DFT results

compound, space group, system, functional, result
ScSbSe, P4/nmm, -, N12, density of electronic states g(E) within roughly 0.4 eV on either side of the Fermi level 0.422 states/eV per atom
ZrTa₂Rh₉, P3̄m1, -2% uniaxial strain along [11-20], vdW-DF3-opt2, density of electronic states g(E) within roughly 0.4 eV on either side of the Fermi level 0.690 states/eV per atom
ScNi₄In, Cmmm, -, r²SCAN, density of electronic states g(E) within roughly 0.4 eV on either side of the Fermi level 0.789 states/eV per atom; highest zone-center phonon frequency of the computed cell 347.0 cm^-1
ZrAg₄, I4/m, -, MS0, density of electronic states g(E) within roughly 0.4 eV on either side of the Fermi level 0.417 states/eV per atom
TiTa₂W, C2, -, optB86b-vdW, density of electronic states g(E) within roughly 0.4 eV on either side of the Fermi level 1.125 states/eV per atom
Ti₃Te₅Se, P31m, -, r2SCAN+D3(BJ), density of electronic states g(E) within roughly 0.4 eV on either side of the Fermi level 0.439 states/eV per atom; highest zone-center phonon frequency of the computed cell 278.9 cm^-1; ΔH_mix relative to TiTe₂ (P3̄m1) and TiSe₂ (P3̄m1) 5.464 meV per atom
Ti₄MoWAl₆, C2/m, +1.6% uniaxial strain along [010], optB88-vdW, density of electronic states g(E) within roughly 0.4 eV on either side of the Fermi level 0.611 states/eV per atom
SrPtGaSn₂, Fmm2, -, HSE12s, density of electronic states g(E) within roughly 0.4 eV on either side of the Fermi level 0.296 states/eV per atom
MgZnHf₄In₆, C2/m, -, HSE06, density of electronic states g(E) within roughly 0.4 eV on either side of the Fermi level 0.311 states/eV per atom; ΔH_mix relative to MgHf₂In₃ (Cmmm) and ZnHf₂In₃ (Cmmm) 3.507 meV per atom
BaSrPtI, P2₁/m, -, HSE12, density of electronic states g(E) within roughly 0.4 eV on either side of the Fermi level 0.327 states/eV per atom; highest zone-center phonon frequency of the computed cell 133.4 cm^-1
CaLaCd2Si2, Imm2, -, r2SCAN+rVV10, density of electronic states g(E) within roughly 0.4 eV on either side of the Fermi level 0.473 states/eV per atom
FeS, P6₃/mmc, -, AM05+SOC, density of electronic states g(E) within roughly 0.4 eV on either side of the Fermi level 1.169 states/eV per atom
ZnCu3O4, Pm-3m, -, r2SCAN+D3(BJ), density of electronic states g(E) within roughly 0.4 eV on either side of the Fermi level 0.537 states/eV per atom; highest zone-center phonon frequency of the computed cell 480.6 cm^-1
ScZrCoZn, P4mm, -, LDA+SOC, density of electronic states g(E) within roughly 0.4 eV on either side of the Fermi level 0.897 states/eV per atom; largest local magnetic moment (spin contribution) 0.003 μ_B
Sn4Ge3Pb3, R3m, -, r²SCAN, density of electronic states g(E) within roughly 0.4 eV on either side of the Fermi level 0.145 states/eV per atom; highest zone-center phonon frequency of the computed cell 213.9 cm^-1
Mg₂Y₆Ga₃Si, I4mm, -2.4% biaxial strain in the (001) plane, LDA (VWN), density of electronic states g(E) within roughly 0.4 eV on either side of the Fermi level 0.698 states/eV per atom